{"formula": "cubic PbNi4La", "sg": "#216", "xc": "r2SCAN+rVV10", "largest atomic moment [μB]": 0.27, "magnetisation [T]": 0.12, "size of the spin polarisation at Fermi level [%]": 5, "lead of parallel spins over the best other order [meV per magnetic atom]": 4}
{"formula": "Ni7B2", "sg": "C2/c", "xc": "r2SCAN meta-GGA", "remark": "the magnetic order is undecided", "largest atomic moment [μB]": 0.42, "magnetisation [T]": 0.08, "size of the spin polarisation at Fermi level [%]": 21, "lead of parallel spins over the best other order [meV per magnetic atom]": -3}